Calculated properties

| Formula | Space group | System | Theory | Remark | Result |
|---|---|---|---|---|---|
| Co3Mn | #166 | - | optB86b-vdW | - | calculated energy gap 0.00 eV |
| MgBaGeSe4 | #125 | - | PBEsol | without LO-TO splitting | highest-frequency Γ mode without LO–TO splitting 334 1/cm |
| VAgBeO4 | #82 | - | PBEsol | - | E_f -2.02 eV/atom |
| KNO2 (potassium nitrite) | #38 | - | MACE-MPA-0 (machine-learned potential) | doubtful: it relaxed to a cell whose proportions differ from the given one's by over 8% | frequency of the lowest Γ-point optical mode (negative values denote imaginary frequencies) -60.07 1/cm |
| VPb2Br6 | C2/m | - | HSE12s | - | largest atomic spin magnetic moment 2.736 μB |
| wolframite-type NiMoO4 | P2/c | -1% biaxial strain in the (010) plane | optB88-vdW | not the ground state | magnetization M 0.33 μ_B/atom |
| CuNi3 | #166 | - | PBEsol+DMFT | - | largest screened d-shell local moment in the paramagnetic phase 0.333 μB; maximum equal-time d-shell moment 1.043 μB; quasiparticle mass enhancement 1/Z 2.231 |
| TaNi | P4/mmm | - | r2SCAN | - | density of states within about 0.2 eV of the Fermi energy 0.917 states/eV per atom; average v_F 4.555 10⁵ m/s |